Computed values

According to harmonic transition-state theory on r2SCAN+rVV10//rev-vdW-DF2, the reaction SiI2N(C(CH3)(NCH3))(CH3)* → Me-amd* + SiI2* on Si-terminated CoSi2(111) (Me-amd: N,N'-dimethylacetamidinate) (remark: the same calculation in rev-vdW-DF2 missed its lab check on barriers) has a log₁₀ of the forward rate constant kf (s⁻¹) at 200 °C of 6.0, a log₁₀ of the forward rate constant kf (s⁻¹) at 300 °C of 7.1, a log₁₀ of the forward rate constant kf (s⁻¹) at 400 °C of 7.9 and a log10 of the reverse rate coefficient in s⁻¹ per surface site at 300 °C, for unit coverages of the reacting species of 6.9. According to harmonic transition-state theory on r2SCAN+rVV10//rev-vdW-DF2, CH2C(CH)C(CH2)O* dissociation to CH2C(C)C(CH2)O* + H* at the (10-11) surface of ruthenium (remark: the same calculation in rev-vdW-DF2 missed its lab check on barriers) has a log₁₀ of the forward rate constant kf (s⁻¹) at 200 °C of 9.2, a log₁₀ of the forward rate constant kf (s⁻¹) at 300 °C of 10.0, a log₁₀ of the forward rate constant kf (s⁻¹) at 400 °C of 10.6 and a log10 of the reverse rate coefficient in s⁻¹ per surface site at 300 °C, for unit coverages of the reacting species of 4.3. According to harmonic transition-state theory on optB88-vdW//rev-vdW-DF2, the surface reaction SiI2OCH(CH2N(CH3)2)(CH3)(ads) → dmap(ads) + SiI2(ads) on δ-Ni2Si(100) (Ni termination, b < a < c) (dmap: 1-dimethylamino-2-propoxide) (remark: the same calculation in rev-vdW-DF2 missed its lab check on barriers; a lower path, on which other bonds change too, may exist) has a log₁₀ of the forward rate constant kf (s⁻¹) at 200 °C of -0.6, a log₁₀ of the forward rate constant kf (s⁻¹) at 300 °C of 1.7 and a log₁₀ of the forward rate constant kf (s⁻¹) at 400 °C of 3.3. At the harmonic transition-state theory on optB88-vdW//rev-vdW-DF2 level, the reaction Al(hfac)* → Al* + hfac* on Rh(211) (hfac: hexafluoroacetylacetonate) (remark: the same calculation in rev-vdW-DF2 missed its lab check on barriers; a much lower path may exist) shows a log₁₀ of the forward rate constant kf (s⁻¹) at 200 °C of -3.8, a log₁₀ of the forward rate constant kf (s⁻¹) at 300 °C of -0.7, a log₁₀ of the forward rate constant kf (s⁻¹) at 400 °C of 1.5 and a log10 of the reverse rate coefficient in s⁻¹ per surface site at 300 °C, for unit coverages of the reacting species of 9.4. At the harmonic transition-state theory on RPBE//rev-vdW-DF2 level, the dissociation of adsorbed HBr into adsorbed Br and H on Si-terminated Mo3Si(110) shows a log₁₀ of the forward rate constant kf (s⁻¹) at 200 °C of 12.0, a log₁₀ of the forward rate constant kf (s⁻¹) at 300 °C of 12.0, a log₁₀ of the forward rate constant kf (s⁻¹) at 400 °C of 12.0, a log10 of the reverse rate coefficient in s⁻¹ per surface site at 300 °C, for unit coverages of the reacting species of 5.2 and a log₁₀ of the surface reaction probability per collision from the gas phase at 300 °C of -3.7. At the harmonic transition-state theory on rev-vdW-DF2 level, MoF2* dissociation to MoF* + F* at the (110) surface of molybdenum (remark: this method missed its lab check on barriers) shows a log₁₀ of the forward rate constant kf (s⁻¹) at 200 °C of 4.0, a log₁₀ of the forward rate constant kf (s⁻¹) at 300 °C of 5.7, a log₁₀ of the forward rate constant kf (s⁻¹) at 400 °C of 6.9 and a log10 of the reverse rate coefficient in s⁻¹ per surface site at 300 °C, for unit coverages of the reacting species of 7.3. At the harmonic transition-state theory on RPBE//rev-vdW-DF2 level, the transfer of one N(CH3)2 group from adsorbed Ta(N(CH3)2)4 to the Si-terminated TaSi2(10-12) surface to leave adsorbed Ta(N(CH3)2)3 shows a log₁₀ of the forward rate constant kf (s⁻¹) at 200 °C of 6.0, a log₁₀ of the forward rate constant kf (s⁻¹) at 300 °C of 7.2, a log₁₀ of the forward rate constant kf (s⁻¹) at 400 °C of 8.1 and a log10 of the reverse rate coefficient in s⁻¹ per surface site at 300 °C, for unit coverages of the reacting species of -9.2. At the harmonic transition-state theory on rev-vdW-DF2 level, the elementary step C2H2* → 2CH* on the Ni(111) surface (remark: this method missed its lab check on barriers) shows a log₁₀ of the forward rate constant kf (s⁻¹) at 200 °C of 2.0, a log₁₀ of the forward rate constant kf (s⁻¹) at 300 °C of 4.0, a log₁₀ of the forward rate constant kf (s⁻¹) at 400 °C of 5.3, a log10 of the reverse rate coefficient in s⁻¹ per surface site at 300 °C, for unit coverages of the reacting species of 6.5 and a log₁₀ of the surface reaction probability per collision from the gas phase at 300 °C of 0.0. According to harmonic transition-state theory on RPBE//rev-vdW-DF2, Ti(CH3)(NH)Cl3(a) → Ti(NH)Cl3(a) + CH3(a), TiN(100), N/Ti termination has a log₁₀ of the forward rate constant kf (s⁻¹) at 200 °C of 1.2, a log₁₀ of the forward rate constant kf (s⁻¹) at 300 °C of 3.1, a log₁₀ of the forward rate constant kf (s⁻¹) at 400 °C of 4.5 and a log10 of the reverse rate coefficient in s⁻¹ per surface site at 300 °C, for unit coverages of the reacting species of -0.9. According to harmonic transition-state theory on r2SCAN+rVV10//rev-vdW-DF2, the AlH2* + CuCl* → AlH2Cl* + Cu* step on the (001) surface of θ-CuAl2 with Al termination (remark: the same calculation in rev-vdW-DF2 missed its lab check on barriers; the saddle is only one stage's, and another may be higher; a lower minimum lies just before the saddle; DFT didn't follow the whole path) has a log10 of the forward reaction rate per site in s⁻¹ at unit coverages and 200 °C of 10.0, a log10 of the forward reaction rate per site in s⁻¹ at unit coverages and 300 °C of 10.5 and a log10 of the forward reaction rate per site in s⁻¹ at unit coverages and 400 °C of 10.8. At the harmonic transition-state theory on optB88-vdW//rev-vdW-DF2 level, the reaction AlCl3I* → AlCl3* + I* on Al-terminated γ-TiAl(110) (remark: the same calculation in rev-vdW-DF2 missed its lab check on barriers) shows a log₁₀ of the forward rate constant kf (s⁻¹) at 200 °C of 4.1, a log₁₀ of the forward rate constant kf (s⁻¹) at 300 °C of 5.6, a log₁₀ of the forward rate constant kf (s⁻¹) at 400 °C of 6.5 and a log10 of the reverse rate coefficient in s⁻¹ per surface site at 300 °C, for unit coverages of the reacting species of 0.8. According to harmonic transition-state theory on rev-vdW-DF2, the reaction CO* → C* + O* on Al/Sc-terminated Al3Sc(111) (remark: this method missed its lab check on barriers; no saddle, as the path falls straight to the products) has a log₁₀ of the forward rate constant kf (s⁻¹) at 200 °C of 7.1, a log₁₀ of the forward rate constant kf (s⁻¹) at 300 °C of 7.8, a log₁₀ of the forward rate constant kf (s⁻¹) at 400 °C of 8.4 and a log₁₀ of the surface reaction probability per collision from the gas phase at 300 °C of 0.0. According to harmonic transition-state theory on rev-vdW-DF2, the reaction hfac* + O* → CF3C(O)CC(CF3)O* + OH* on Ir(111) (hfac: hexafluoroacetylacetonate) (remark: this method missed its lab check on barriers) has a log10 of the forward reaction rate per site in s⁻¹ at unit coverages and 200 °C of 2.0, a log10 of the forward reaction rate per site in s⁻¹ at unit coverages and 300 °C of 4.1, a log10 of the forward reaction rate per site in s⁻¹ at unit coverages and 400 °C of 5.5 and a log10 of the reverse rate coefficient in s⁻¹ per surface site at 300 °C, for unit coverages of the reacting species of 4.8. According to harmonic transition-state theory on RPBE//rev-vdW-DF2, SiN* → N* + Si* on Al/Co-terminated CoAl(110) has a log₁₀ of the forward rate constant kf (s⁻¹) at 200 °C of 4.6, a log₁₀ of the forward rate constant kf (s⁻¹) at 300 °C of 6.0, a log₁₀ of the forward rate constant kf (s⁻¹) at 400 °C of 7.0 and a log10 of the reverse rate coefficient in s⁻¹ per surface site at 300 °C, for unit coverages of the reacting species of 5.9. According to harmonic transition-state theory on rev-vdW-DF2, the reaction Al(N(CH3)2)(CH3)2* → Al(CH3)2* + N(CH3)2* on Al-terminated Al3Ti(110) (remark: this method missed its lab check on barriers; only an estimate, as no saddle converged; further bonds break past the saddle) has a log₁₀ of the forward rate constant kf (s⁻¹) at 200 °C of 6.6, a log₁₀ of the forward rate constant kf (s⁻¹) at 300 °C of 7.8, a log₁₀ of the forward rate constant kf (s⁻¹) at 400 °C of 8.7, a log10 of the reverse rate coefficient in s⁻¹ per surface site at 300 °C, for unit coverages of the reacting species of 6.8 and a log₁₀ of the surface reaction probability per collision from the gas phase at 300 °C of 0.0. According to harmonic transition-state theory on optB88-vdW//rev-vdW-DF2, the reaction Mo(NH2)Cp2* → Mo(NH2)(Cp)* + (Cp)* on Mo/N-terminated β-Mo2N(001) (remark: the same calculation in rev-vdW-DF2 missed its lab check on barriers) has a log₁₀ of the forward rate constant kf (s⁻¹) at 200 °C of 5.7, a log₁₀ of the forward rate constant kf (s⁻¹) at 300 °C of 6.9, a log₁₀ of the forward rate constant kf (s⁻¹) at 400 °C of 7.8 and a log10 of the reverse rate coefficient in s⁻¹ per surface site at 300 °C, for unit coverages of the reacting species of 0.5. At the harmonic transition-state theory on rev-vdW-DF2 level, the reaction Ti(C6H6)2* → Ti(cyclo[CCHCHCHCHCH])(C6H6)* + H* on Si-terminated TiSi(210) (axes b < c < a) (remark: this method missed its lab check on barriers) shows a log₁₀ of the forward rate constant kf (s⁻¹) at 200 °C of 10.1, a log₁₀ of the forward rate constant kf (s⁻¹) at 300 °C of 10.3, a log₁₀ of the forward rate constant kf (s⁻¹) at 400 °C of 10.4, a log10 of the reverse rate coefficient in s⁻¹ per surface site at 300 °C, for unit coverages of the reacting species of 5.4 and a log₁₀ of the surface reaction probability per collision from the gas phase at 300 °C of 0.0. At the harmonic transition-state theory on optB88-vdW//rev-vdW-DF2 level, N2H4* + F* → NH2NH* + HF* on the N-terminated ε-TaN(10-11) surface (remark: the same calculation in rev-vdW-DF2 missed its lab check on barriers; a reactant or product has no intact minimum) shows a log10 of the forward reaction rate per site in s⁻¹ at unit coverages and 200 °C of -4.5, a log10 of the forward reaction rate per site in s⁻¹ at unit coverages and 300 °C of -1.1 and a log10 of the forward reaction rate per site in s⁻¹ at unit coverages and 400 °C of 1.2. According to harmonic transition-state theory on r2SCAN+rVV10//rev-vdW-DF2, CHCH(O)CHCHC(a) → CCHCHCHO(a) + CH(a) on the tungsten (110) surface (remark: the same calculation in rev-vdW-DF2 missed its lab check on barriers) has a log₁₀ of the forward rate constant kf (s⁻¹) at 200 °C of 9.9, a log₁₀ of the forward rate constant kf (s⁻¹) at 300 °C of 10.5, a log₁₀ of the forward rate constant kf (s⁻¹) at 400 °C of 11.0 and a log10 of the reverse rate coefficient in s⁻¹ per surface site at 300 °C, for unit coverages of the reacting species of -0.7. At the harmonic transition-state theory on r2SCAN+rVV10//rev-vdW-DF2 level, decomposition of surface-bound CH3C(C)OH to CH3C(C)O* and H* on Ru/Si-terminated CsCl-type RuSi (110) (remark: the same calculation in rev-vdW-DF2 missed its lab check on barriers) shows a log₁₀ of the forward rate constant kf (s⁻¹) at 200 °C of 7.9, a log₁₀ of the forward rate constant kf (s⁻¹) at 300 °C of 8.9, a log₁₀ of the forward rate constant kf (s⁻¹) at 400 °C of 9.6 and a log10 of the reverse rate coefficient in s⁻¹ per surface site at 300 °C, for unit coverages of the reacting species of 8.7. According to harmonic transition-state theory on rev-vdW-DF2, CH3N(C)CHCN(CH2)CH3* dissociation to CH3N(C)CHCN(CH)CH3* + H* at the (0001) surface of cobalt (remark: this method missed its lab check on barriers) has a log₁₀ of the forward rate constant kf (s⁻¹) at 200 °C of 9.9, a log₁₀ of the forward rate constant kf (s⁻¹) at 300 °C of 10.5, a log₁₀ of the forward rate constant kf (s⁻¹) at 400 °C of 10.9 and a log10 of the reverse rate coefficient in s⁻¹ per surface site at 300 °C, for unit coverages of the reacting species of 7.6. At the harmonic transition-state theory on optB88-vdW//rev-vdW-DF2 level, *SiHCH3 → *CH3 + *SiH on the Si-terminated (111) facet of C54-TiSi2 (remark: the same calculation in rev-vdW-DF2 missed its lab check on barriers) shows a log₁₀ of the forward rate constant kf (s⁻¹) at 200 °C of -3.1, a log₁₀ of the forward rate constant kf (s⁻¹) at 300 °C of -0.5, a log₁₀ of the forward rate constant kf (s⁻¹) at 400 °C of 1.3 and a log10 of the reverse rate coefficient in s⁻¹ per surface site at 300 °C, for unit coverages of the reacting species of 3.8. At the harmonic transition-state theory on rev-vdW-DF2 level, the reaction CH2NH* → CHNH* + H* on Mo/Si-terminated tetragonal MoSi2(110) (remark: this method missed its lab check on barriers) shows a log₁₀ of the forward rate constant kf (s⁻¹) at 200 °C of 7.9, a log₁₀ of the forward rate constant kf (s⁻¹) at 300 °C of 8.9, a log₁₀ of the forward rate constant kf (s⁻¹) at 400 °C of 9.6, a log10 of the reverse rate coefficient in s⁻¹ per surface site at 300 °C, for unit coverages of the reacting species of 6.9 and a log₁₀ of the surface reaction probability per collision from the gas phase at 300 °C of 0.0. At the harmonic transition-state theory on optB88-vdW//rev-vdW-DF2 level, the reaction N(CH3)2* → CH3NCH2* + H* on Si-terminated ZrSi2(021) (axes c < a < b) (remark: the same calculation in rev-vdW-DF2 missed its lab check on barriers) shows a log₁₀ of the forward rate constant kf (s⁻¹) at 200 °C of 0.4, a log₁₀ of the forward rate constant kf (s⁻¹) at 300 °C of 2.6, a log₁₀ of the forward rate constant kf (s⁻¹) at 400 °C of 4.2 and a log10 of the reverse rate coefficient in s⁻¹ per surface site at 300 °C, for unit coverages of the reacting species of 4.6. At the harmonic transition-state theory on r2SCAN+rVV10//rev-vdW-DF2 level, the surface reaction RuH2(PF3)3_ads → RuH2(PF3)2_ads + PF3_ads on RuAl(100), Al termination (remark: the same calculation in rev-vdW-DF2 missed its lab check on barriers) shows a log₁₀ of the forward rate constant kf (s⁻¹) at 200 °C of 8.5, a log₁₀ of the forward rate constant kf (s⁻¹) at 300 °C of 9.3 and a log₁₀ of the forward rate constant kf (s⁻¹) at 400 °C of 9.9. At the harmonic transition-state theory on rev-vdW-DF2 level, the reaction AlCpCl* → Al(Cp)* + Cl* on Al/Ni-terminated NiAl(110) (remark: this method missed its lab check on barriers) shows a log₁₀ of the forward rate constant kf (s⁻¹) at 200 °C of 10.8, a log₁₀ of the forward rate constant kf (s⁻¹) at 300 °C of 11.1, a log₁₀ of the forward rate constant kf (s⁻¹) at 400 °C of 11.2 and a log10 of the reverse rate coefficient in s⁻¹ per surface site at 300 °C, for unit coverages of the reacting species of 11.7. According to harmonic transition-state theory on optB88-vdW//rev-vdW-DF2, *SiHF2 → *SiHF + *F on t-WSi2(112) (tetragonal phase, Si-terminated) (remark: the same calculation in rev-vdW-DF2 missed its lab check on barriers; the surface itself rearranges; no saddle, as the path falls straight to the products) has a log₁₀ of the forward rate constant kf (s⁻¹) at 200 °C of 7.9, a log₁₀ of the forward rate constant kf (s⁻¹) at 300 °C of 8.6, a log₁₀ of the forward rate constant kf (s⁻¹) at 400 °C of 9.0 and a log10 of the reverse rate coefficient in s⁻¹ per surface site at 300 °C, for unit coverages of the reacting species of 7.3. According to harmonic transition-state theory on optB88-vdW//rev-vdW-DF2, CN(a) → C(a) + N(a) over the Al/Rh-terminated RhAl(110) facet (remark: the same calculation in rev-vdW-DF2 missed its lab check on barriers) has a log₁₀ of the forward rate constant kf (s⁻¹) at 200 °C of -15.5, a log₁₀ of the forward rate constant kf (s⁻¹) at 300 °C of -10.7, a log₁₀ of the forward rate constant kf (s⁻¹) at 400 °C of -7.3 and a log10 of the reverse rate coefficient in s⁻¹ per surface site at 300 °C, for unit coverages of the reacting species of 2.2. At the harmonic transition-state theory on optB88-vdW//rev-vdW-DF2 level, the reaction cyclo[CH(SiCl2)CHCHCHCH]* → cyclo[CH(SiCl)CHCHCHCH]* + Cl* on Ni/Si-terminated NiSi(010) (axes b < a < c) (remark: the same calculation in rev-vdW-DF2 missed its lab check on barriers; the saddle has no imaginary mode on a rigid slab) shows a log₁₀ of the forward rate constant kf (s⁻¹) at 200 °C of 8.8, a log₁₀ of the forward rate constant kf (s⁻¹) at 300 °C of 9.4, a log₁₀ of the forward rate constant kf (s⁻¹) at 400 °C of 9.9 and a log10 of the reverse rate coefficient in s⁻¹ per surface site at 300 °C, for unit coverages of the reacting species of 7.5. According to harmonic transition-state theory on optB88-vdW//rev-vdW-DF2, the loss of one H atom from adsorbed CoH(PF3)2 to the Co/Si-terminated CoSi(100) surface, leaving Co(PF3)2* and H* (remark: the same calculation in rev-vdW-DF2 missed its lab check on barriers) has a log₁₀ of the forward rate constant kf (s⁻¹) at 200 °C of 9.1, a log₁₀ of the forward rate constant kf (s⁻¹) at 300 °C of 9.9 and a log₁₀ of the forward rate constant kf (s⁻¹) at 400 °C of 10.4.